At the v2-sregTM level, NiAs-type SnCu [P6_3/mmc, #194] shows a density of states N(E) averaged over approximately EF ± 0.4 eV of 0.316 states/eV per atom. At the DFT (PBEsol) level, a neutral Ni monovacancy (site 1 of 3) in IrCo2Ni3Si6 [Pmm2, #25] (48 atoms/cell) shows a density of states N(E) averaged over approximately EF ± 0.4 eV of 0.369 states/eV per atom, a spin polarization near the Fermi level of -14.80 %, a net μ_spin per cell of 2.877 μB and a maximum site-projected spin moment of 0.389 μB. According to AM05, Hf on the Ca site in Ca2YAu2AgIn3 [Cm, #8] (1 out of 6) has a density of states N(E) averaged over approximately EF ± 0.4 eV of 0.470 states/eV per atom. According to AM05, Ni on the Al site in YScPt4Al2 [P-6m2, #187] (1 out of 8) has a density of states N(E) averaged over approximately EF ± 0.4 eV of 0.529 states/eV per atom. At the DFT (PBEsol) level, SrRhAs [P2_13, #198] shows a density of states N(E) averaged over approximately EF ± 0.4 eV of 0.326 states/eV per atom, a GH of 17.74 GPa, a Young's modulus (Voigt–Reuss–Hill average) of 49.68 GPa, an elastic constant C11 of 93.40 GPa, an elastic constant C12 of 78.05 GPa and an elastic constant C44 of 30.73 GPa. According to r2SCAN+rVV10, Fe substituting for Ga in Hf4AuGaN2 [P-6m2] (1 in 4) has a density of states N(E) averaged over approximately EF ± 0.4 eV of 0.375 states/eV per atom, a spin polarization near the Fermi level of 1.90 %, a net μ_spin per cell of 2.903 μB and a maximum site-projected spin moment of 3.032 μB. According to DFT (r2SCAN), TiRh2Fe [C2/m, #12] (remark: doubtful: it relaxed to a cell whose proportions differ from the given one's by over 8%) has a density of states N(E) averaged over approximately EF ± 0.4 eV of 0.695 states/eV per atom, a spin polarization near the Fermi level of -72.79 %, a GH of 75.49 GPa, a Young's modulus (Voigt–Reuss–Hill average) of 202.4 GPa, an elastic constant C11 of 285.0 GPa and an elastic constant C12 of 165.4 GPa. According to DFT (LDA), a neutral I vacancy (site 2 of 3) in CuI3 [P-1] (32-atom cell) has a density of states N(E) averaged over approximately EF ± 0.4 eV of 0.657 states/eV per atom. According to GFN1-xTB (tight binding), Sb on the Nb site in Nb3S4 [P6_3/m, #176] (1 out of 12) has a density of states N(E) averaged over approximately EF ± 0.4 eV of 0.797 states/eV per atom. According to DFT (r2SCAN), Pb on the Mg site in MgRh2Pt [P4/mmm, #123] (1 out of 8) has a density of states N(E) averaged over approximately EF ± 0.4 eV of 0.809 states/eV per atom. According to MS-PBEl, ScZr3O [Pm-3m, #221] has a density of states N(E) averaged over approximately EF ± 0.4 eV of 0.951 states/eV per atom. At the DFT (PBEsol) level, Li on the Zr site in cubic ZrN (x_Li = 12.5%) shows a density of states N(E) averaged over approximately EF ± 0.4 eV of 0.259 states/eV per atom. According to OFR2, Sc2IrRhPt2Zn2 [P-4m2, #115] has a density of states N(E) averaged over approximately EF ± 0.4 eV of 0.392 states/eV per atom. According to DFT (r2SCAN), a neutral Rh monovacancy in SrRh4P3 [P4/mmm, #123] (32 atoms/cell) has a density of states N(E) averaged over approximately EF ± 0.4 eV of 0.403 states/eV per atom. At the r2SCAN+SOC level, Pd2In3 [P-3m1, #164] shows a density of states N(E) averaged over approximately EF ± 0.4 eV of 0.262 states/eV per atom. At the hybrid DFT (HSE06) level, La2Cu4Ga3Sn [C222, #21] shows a density of states N(E) averaged over approximately EF ± 0.4 eV of 0.433 states/eV per atom.